Computed values

La5SnTe4 (I4/m), (110) surface plane, 14.4 Å thick film by GGA-PBEsol => surface energy 0.7 J/m²
KBiS2 (potassium bismuth disulfide) (P-3m1), (11-20) surface plane, 8.1 Å thick film by PBEsol+D3(BJ) => ionization potential 4.4 eV
BaIr8P4 (I4/m), (110) surface plane, 22.0 Å thick film by r2SCAN+SOC => work function 5.2 eV
SrMnGe (P4/nmm), (100) surface plane, 4.0 Å thick film by HSE06 hybrid DFT => density of states within about 0.2 eV of the Fermi level 0.314 states/eV per atom, spin polarisation near the Fermi level 5.00 %, largest spin moment on one atom 4.061 μB
ZrSe2Cl2, 2D form by r2SCAN meta-GGA => calculated widest gap near the Fermi level 1.790 eV, calculated gap between filled and empty levels 1.790 eV
Pb2Ca2SbBiS (I4mm) by HSE06 hybrid DFT => calculated band gap 1.0 eV
Ca2Rh4AlSi3 (C222), Sb substitutional on Si (Sb_Si) (4-fold site), 1 out of 9 by r2SCAN+SOC (remark: doubtful: it includes the strain energy of another functional's geometry) => substitution energy 0.4 eV
Mg2Zn5O7 (Immm), Cu substitutional on Zn (Cu_Zn) (site 2 of 3), 10% Cu-doped by r2SCANh => calculated widest gap near the Fermi level 2.484 eV, calculated gap between filled and empty levels 2.484 eV, net spin moment of the cell 1 μB, largest spin moment on one atom 0.693 μB
Mg2Zn3SSe4 (Cm) by r2SCAN+SOC (remark: doubtful: it includes the strain energy of another functional's geometry) => formation energy -1.1 eV per atom
Hf3RhCu2Al3 (P31m), Zn substituting for Al, 1 in 9 by r2SCAN meta-GGA => lattice constant a 6.465 Å, lattice constant c 4.061 Å, mean distance from the doped site to its 12 nearest neighbours 2.839 Å, change in volume per atom -0.174 %
AgGa2AsSe2 (I-4m2), Sn substituting for Ga, 1 in 10 by r2SCAN meta-GGA => substitution energy 1.3 eV
Cd2Zn2S3Se (Cm) by SOGGA11 => volume 25 Å³ per atom